DFT results

Formula	Space group	Case	Functional	Result
γ-TiAl	P4/mmm	-3% axial strain along [001] at fixed cross-section	EAM (force field)	strain energy E$_s$ 10.18 meV atom⁻¹; σ$_{uniaxial}$ (tensile > 0) -6.553 GPa
B1 Ga1 P2	R3m	(0001) plane strained biaxially by +2%	DFT-PBEsol	strain energy E$_s$ 9.125 meV atom⁻¹; direction-averaged in-plane stress σ$_{ip}$ (positive for tension) 4.559 GPa
Al3 As2 Sb1	I$\bar{4}$m2	(110) plane strained biaxially by +0.75%	DFT-PBEsol	strain energy E$_s$ 0.824 meV atom⁻¹; direction-averaged in-plane stress σ$_{ip}$ (positive for tension) 0.714 GPa
Sr2ZnO2Br2	C2/m	+1% biaxial strain in the (100) plane	DFT (LDA)	strain energy E$_s$ 1.034 meV atom⁻¹; direction-averaged in-plane stress σ$_{ip}$ (positive for tension) 0.797 GPa
S2 Se4 Sn1 Zr2	P3m1	uniaxial strain ε = -1.2% along [11$\bar{2}$0]	r2SCAN+D3(BJ)	strain energy E$_s$ 1.309 meV atom⁻¹; σ$_{uniaxial}$ (tensile > 0) -1.434 GPa
Cd1 Mg4 S4 Se1	I$\bar{4}$m2	(110) plane strained biaxially by -3%	DFT-PBEsol	strain energy E$_s$ 6.833 meV atom⁻¹; direction-averaged in-plane stress σ$_{ip}$ (positive for tension) -1.604 GPa
La1 Ni2 Sc1 Sn2	P$\bar{3}$m1	applied [11$\bar{2}$0]–[0001] shear of +0.75%	MACE-MPA-0 (machine-learned potential)	strain energy E$_s$ 0.144 meV atom⁻¹; shear stress component 0.295 GPa
O6 Pb3 Sn1	R$\bar{3}$	uniaxial strain ε = +2% along [11$\bar{2}$0]	DFT (LDA)	strain energy E$_s$ 2.541 meV atom⁻¹; σ$_{uniaxial}$ (tensile > 0) 2.984 GPa